Simulation summary

| Formula | Case | Functional | Remark | Isotropic HFCC of ²⁹Si [MHz] | ²⁹Si dipolar hyperfine coupling T (A∥ = a_iso + 2T) [MHz] |
|---|---|---|---|---|---|
| diamond cubic silicon | B–N complex (B_Si–N_Si), charge -1, spin 1/2, about C3v symmetry, nucleus: Si with 4 Si at 2.35 to 2.36 Å, 8.13 Å from the atom with the most spin, mean of 3 alike | DD-PBE0 on HSE06 geometries | sensitive to the k-mesh; rough, as it's sensitive to the k-mesh; the isotropic part lacks core polarization | -5.56 | -0.30 |
| 4H-silicon carbide | Si–vacancy complex (Si_C–v_C), 4H polytype, charge -1, spin 1/2, on the quasi-cubic site of C and the quasi-cubic site of C, about C1 symmetry, nucleus: Si with 3 C at 1.90 to 1.96 Å, 2.89 Å from the atom with the most spin | DFT-HSE06 | the isotropic part lacks core polarization | -302 | -22.0 |